DFT results

[DFT (r2SCAN)] Ba₂NiAs₂ [No. 14]: volume = 30 A^3/atom
[r2SCAN, at 300 K with vibrations] La3Th3PaO13 [R3]: r2SCAN volume at 300 K including vibrational effects = 15.77 A^3/atom
[DFT (r2SCAN)] Th4Pt3AuCdBi [Pm]: heat of formation = -1.0 eV atom⁻¹
[DFT (r2SCAN)] CaGe₂Bi₂ [No. 57]: heat of formation = -0.2 eV atom⁻¹
[DFT (r2SCAN)] GaSi3N5 [Pm]: D_calc = 3.89 g/cm³, energy above the convex hull of competing phases = 52 meV/atom, atomisation energy per atom = 5.62 eV atom⁻¹
[r2SCAN+U] Mg₂MnGa₂V₃O₂(PO₄)₄(OH)F [No. 6]: heat of formation = -2.4 eV atom⁻¹
[DFT (r2SCAN)] CrPdAl3 [P3m1]: D_calc = 4.83 g/cm³, energy above the convex hull of competing phases = 140 meV/atom, density of states at the Fermi level = 0.23 per eV per atom
[r2SCAN+rVV10] Pd6Hg9ZnTe2 [P-4m2]: heat of formation = -0.2 eV atom⁻¹
[hybrid DFT (HSE06)] BaSO4 [P6222]: computed energy gap = 7.0 eV
[DFT (r2SCAN)] SrFeAsO [No. 11]: volume = 18 A^3/atom
[DFT (r2SCAN)] IrSiO₄ [No. 63]: D_calc = 7.17 g/cm³, energy above the convex hull of competing phases = 282 meV/atom, atomisation energy per atom = 5.56 eV atom⁻¹
[hybrid DFT (HSE06)] Ga9As8N [P1]: computed energy gap = 0.7 eV